{"compound": "a-GaZnO (Ga:Zn = 2:1)", "system": "Ga atom (bonded to 4 O; 3.73 Å from the defect) at an O vacancy with one H 3.6 Å away (charge -1; as H on metal; the missing O was bonded to 2 Ga and 1 Zn; the metals nearest to the vacant site are Ga at 1.5 Å, Ga at 1.6 Å, Zn at 2.1 Å, Ga at 3.2 Å and Ga at 3.2 Å)", "method": "r2SCAN", "remark": "not checked against measurements; a learned potential made the glass; metals trap two of the electrons; includes a lasting rearrangement of the glass; without the cell's charged background, about 0.2 eV higher per unit of positive charge; with the core hole its sign may differ", "initial-state Ga 1s binding-energy shift (relative to its element's mean in the defect-free film) [eV]": 0.05, "initial-state Ga 1s binding-energy shift (relative to the same atom without the defect) [eV]": -0.21}
{"compound": "amorphous In-Ga-Zn oxide (In:Ga:Zn = 3:2:1)", "system": "Ga atom (neighbours O at 1.86, 1.88, 1.94 and 2.10 Å; H at 1.63 Å; nearest metal Zn at 3.12 Å; 1.63 Å from the defect) at an O vacancy holding one H (charge +1; as H on metal; the missing O was bonded to 1 In, 2 Ga and 1 Zn; nearest metals Ga at 1.8 Å, In at 2.0 Å, Ga at 2.6 Å, Zn at 3.1 Å and Ga at 3.2 Å)", "method": "r2SCAN", "remark": "not checked against measurements; a learned potential made the glass; without the cell's charged background, about 0.2 eV higher per unit of positive charge; with the core hole its sign may differ", "initial-state Ga 1s binding-energy shift (relative to its element's mean in the defect-free film) [eV]": 0.21, "initial-state Ga 1s binding-energy shift (relative to the same atom without the defect) [eV]": 0.14}
{"compound": "a-InGaO (In:Ga = 1:5)", "system": "Ga atom (bonded to 4 O; 3.47 Å from the defect) at an O vacancy (charge 0; the missing O was bonded to 1 In and 2 Ga; nearest metals Ga at 1.4 Å, In at 1.7 Å, Ga at 2.6 Å, Ga at 3.5 Å and Ga at 3.5 Å)", "method": "r2SCAN", "remark": "not checked against measurements; a learned potential made the glass; includes a lasting rearrangement of the glass; with the core hole its sign may differ", "initial-state Ga 1s binding-energy shift (relative to its element's mean in the defect-free film) [eV]": -0.44, "initial-state Ga 1s binding-energy shift (relative to the same atom without the defect) [eV]": -0.27}
{"compound": "amorphous indium gallium zinc oxide with an atomic ratio of In:Ga:Zn = 1:2:1", "system": "Ga atom (bonded to 4 O; 3.78 Å from the defect) at an O vacancy (charge 0; the missing O was bonded to 2 In, 1 Ga and 1 Zn; nearest metals Zn at 1.7 Å, In at 2.1 Å, In at 2.1 Å, Ga at 2.5 Å and In at 3.3 Å)", "method": "r2SCAN", "remark": "not checked against measurements; a learned potential made the glass; with the core hole its sign may differ", "initial-state Ga 1s binding-energy shift (relative to its element's mean in the defect-free film) [eV]": -0.47, "initial-state Ga 1s binding-energy shift (relative to the same atom without the defect) [eV]": -0.27}
{"compound": "a-GaZnO (Ga:Zn = 5:1)", "system": "Ga atom (bonded to 6 O; 3.66 Å from the defect) at an O vacancy with one H 2.8 Å away (charge -1; as H on metal; the missing O was bonded to 3 Ga; the metals nearest to the vacant site are Ga at 1.5 Å, Ga at 1.6 Å, Ga at 2.3 Å, Ga at 2.9 Å and Ga at 3.1 Å)", "method": "r2SCAN", "remark": "not checked against measurements; a learned potential made the glass; metals trap two of the electrons; without the cell's charged background, about 0.2 eV higher per unit of positive charge; with the core hole its sign may differ", "initial-state Ga 1s binding-energy shift (relative to its element's mean in the defect-free film) [eV]": -0.64, "initial-state Ga 1s binding-energy shift (relative to the same atom without the defect) [eV]": -0.05}
{"compound": "a-InGaO (In:Ga = 1:2)", "system": "Ga atom (bonded to 5 O; 2.66 Å from the defect) at interstitial H (charge +1; as a hydroxyl; nearest metals Ga at 2.3 Å, Ga at 2.7 Å, In at 2.7 Å, Ga at 2.8 Å and Ga at 2.9 Å)", "method": "r2SCAN", "remark": "not checked against measurements; a learned potential made the glass; includes a lasting rearrangement of the glass; without the cell's charged background, about 0.2 eV higher per unit of positive charge; with the core hole its sign may differ", "initial-state Ga 1s binding-energy shift (relative to its element's mean in the defect-free film) [eV]": 0.31, "initial-state Ga 1s binding-energy shift (relative to the same atom without the defect) [eV]": -0.05}
{"compound": "amorphous form of Ga2O3", "system": "Ga atom (bonded to 4 O; 1.45 Å from the defect) at an O vacancy (charge +2; the missing O was bonded to 3 Ga; nearest metals Ga at 1.4 Å, Ga at 2.0 Å, Ga at 2.3 Å, Ga at 2.7 Å and Ga at 3.3 Å)", "method": "r2SCAN", "remark": "not checked against measurements; a learned potential made the glass; without the cell's charged background, about 0.2 eV higher per unit of positive charge; with the core hole its sign may differ", "initial-state Ga 1s binding-energy shift (relative to its element's mean in the defect-free film) [eV]": -0.12, "initial-state Ga 1s binding-energy shift (relative to the same atom without the defect) [eV]": -0.18}
{"compound": "a-GaZnO (Ga:Zn = 1:1)", "system": "Ga atom (bonded to 4 O; 2.62 Å from the defect) at interstitial H (charge -1; as a hydroxyl; nearest metals Zn at 2.5 Å, Ga at 2.6 Å, Ga at 2.6 Å, Zn at 2.7 Å and Zn at 2.9 Å)", "method": "r2SCAN", "remark": "not checked against measurements; a learned potential made the glass; metals trap two of the electrons; without the cell's charged background, about 0.2 eV higher per unit of positive charge; with the core hole its sign may differ", "initial-state Ga 1s binding-energy shift (relative to its element's mean in the defect-free film) [eV]": 0.05, "initial-state Ga 1s binding-energy shift (relative to the same atom without the defect) [eV]": 0.02}
{"compound": "amorphous In-Ga oxide (In:Ga = 1:1)", "system": "Ga atom (bonded to 4 O; 3.75 Å from the defect) at an O vacancy holding one H (charge +1; as H on metal; the missing O was bonded to 1 In and 2 Ga; nearest metals Ga at 1.6 Å, In at 2.1 Å, Ga at 2.1 Å, In at 3.5 Å and Ga at 3.7 Å)", "method": "r2SCAN", "remark": "not checked against measurements; a learned potential made the glass; without the cell's charged background, about 0.2 eV higher per unit of positive charge; with the core hole its sign may differ", "initial-state Ga 1s binding-energy shift (relative to its element's mean in the defect-free film) [eV]": -0.11, "initial-state Ga 1s binding-energy shift (relative to the same atom without the defect) [eV]": -0.04}
{"compound": "amorphous indium gallium zinc oxide with an atomic ratio of In:Ga:Zn = 1:4:1", "system": "Ga atom (bonded to 4 O; 2.79 Å from the defect) at interstitial H (charge -1; as H on metal; nearest metals Ga at 1.6 Å, Zn at 1.8 Å, Ga at 2.8 Å, Ga at 2.9 Å and In at 3.1 Å)", "method": "r2SCAN", "remark": "not checked against measurements; a learned potential made the glass; usually not the lowest form at this charge; includes a lasting rearrangement of the glass; without the cell's charged background, about 0.2 eV higher per unit of positive charge; with the core hole its sign may differ", "initial-state Ga 1s binding-energy shift (relative to its element's mean in the defect-free film) [eV]": -0.15, "initial-state Ga 1s binding-energy shift (relative to the same atom without the defect) [eV]": 0.05}
{"compound": "amorphous indium gallium zinc oxide with an atomic ratio of In:Ga:Zn = 2:3:1", "system": "Ga atom (bonded to 4 O; to 5 O without the defect; 3.99 Å from the defect) at an O vacancy (charge +2; the missing O was bonded to 1 In and 2 Ga; nearest metals Ga at 1.9 Å, Ga at 2.3 Å, In at 2.5 Å, In at 3.0 Å and Ga at 3.2 Å)", "method": "r2SCAN", "remark": "not checked against measurements; a learned potential made the glass; without the cell's charged background, about 0.2 eV higher per unit of positive charge; with the core hole its sign may differ", "initial-state Ga 1s binding-energy shift (relative to its element's mean in the defect-free film) [eV]": 0.40, "initial-state Ga 1s binding-energy shift (relative to the same atom without the defect) [eV]": 0.27}
{"compound": "a-InGaO (In:Ga = 3:1)", "system": "Ga atom (bonded to 4 O; 3.90 Å from the defect) at an O vacancy holding two H (charge +2; as one H on metal and a hydroxyl; the missing O was bonded to 3 In and 1 Ga; nearest metals In at 2.1 Å, Ga at 2.2 Å, In at 2.2 Å, In at 2.5 Å and In at 3.4 Å)", "method": "r2SCAN", "remark": "not checked against measurements; a learned potential made the glass; without the cell's charged background, about 0.2 eV higher per unit of positive charge; with the core hole its sign may differ", "initial-state Ga 1s binding-energy shift (relative to its element's mean in the defect-free film) [eV]": 0.18, "initial-state Ga 1s binding-energy shift (relative to the same atom without the defect) [eV]": 0.24}
{"compound": "a-InGaO (In:Ga = 2:1)", "system": "Ga atom (neighbours O at 1.87, 1.91, 1.92, 1.92 and 2.17 Å; nearest metal Ga at 2.94 Å; 3.84 Å from the defect) at interstitial H (charge +1; as a hydroxyl; nearest metals In at 2.3 Å, In at 2.6 Å, In at 2.7 Å, In at 2.7 Å and Ga at 3.0 Å)", "method": "r2SCAN", "remark": "not checked against measurements; a learned potential made the glass; without the cell's charged background, about 0.2 eV higher per unit of positive charge; with the core hole its sign may differ", "initial-state Ga 1s binding-energy shift (relative to its element's mean in the defect-free film) [eV]": 0.05, "initial-state Ga 1s binding-energy shift (relative to the same atom without the defect) [eV]": 0.37}
{"compound": "amorphous In-Ga-Zn oxide (In:Ga:Zn = 3:1:1)", "system": "Ga atom (bonded to 5 O; 3.82 Å from the defect) at an O vacancy holding two H (charge 0; as two H on metals; the missing O was bonded to 1 In and 2 Ga; nearest metals Ga at 2.0 Å, Ga at 2.2 Å, In at 2.7 Å, In at 3.4 Å and In at 3.6 Å)", "method": "r2SCAN", "remark": "not checked against measurements; a learned potential made the glass; with the core hole its sign may differ", "initial-state Ga 1s binding-energy shift (relative to its element's mean in the defect-free film) [eV]": 0.04, "initial-state Ga 1s binding-energy shift (relative to the same atom without the defect) [eV]": 0.04}
{"compound": "a-GaZnO (Ga:Zn = 1:5)", "system": "Ga atom (bonded to 4 O; 3.95 Å from the defect) at an O vacancy holding one H (charge +1; as H on metal; the missing O was bonded to 1 Ga and 3 Zn; nearest metals Zn at 1.7 Å, Zn at 2.1 Å, Zn at 2.2 Å, Ga at 3.0 Å and Zn at 3.4 Å)", "method": "r2SCAN", "remark": "not checked against measurements; a learned potential made the glass; without the cell's charged background, about 0.2 eV higher per unit of positive charge; with the core hole its sign may differ", "initial-state Ga 1s binding-energy shift (relative to its element's mean in the defect-free film) [eV]": 0.04, "initial-state Ga 1s binding-energy shift (relative to the same atom without the defect) [eV]": 0.06}
{"compound": "amorphous In-Ga-Zn oxide (In:Ga:Zn = 3:1:2)", "system": "Ga atom (bonded to 4 O; 2.96 Å from the defect) at an O vacancy holding one H (charge -1; as H on metal; the missing O was bonded to 1 In and 2 Zn; nearest metals Zn at 1.8 Å, In at 1.9 Å, Zn at 1.9 Å, In at 3.1 Å and Ga at 3.5 Å)", "method": "r2SCAN", "remark": "not checked against measurements; a learned potential made the glass; it may ionize in a larger cell; metals trap two of the electrons, and in HSE06 such forms are almost never as stable as charge +1; without the cell's charged background, about 0.2 eV higher per unit of positive charge; with the core hole its sign may differ", "initial-state Ga 1s binding-energy shift (relative to its element's mean in the defect-free film) [eV]": 0.26, "initial-state Ga 1s binding-energy shift (relative to the same atom without the defect) [eV]": -0.15}
{"compound": "amorphous indium gallium zinc oxide with an atomic ratio of In:Ga:Zn = 2:1:2", "system": "Ga atom (bonded to 5 O; 3.75 Å from the defect) at interstitial H (charge -1; as H on metal; nearest metals In at 1.8 Å, In at 2.0 Å, Zn at 2.4 Å, Zn at 2.7 Å and In at 3.2 Å)", "method": "r2SCAN", "remark": "not checked against measurements; a learned potential made the glass; usually not the lowest form at this charge; without the cell's charged background, about 0.2 eV higher per unit of positive charge; with the core hole its sign may differ", "initial-state Ga 1s binding-energy shift (relative to its element's mean in the defect-free film) [eV]": -0.29, "initial-state Ga 1s binding-energy shift (relative to the same atom without the defect) [eV]": 0.06}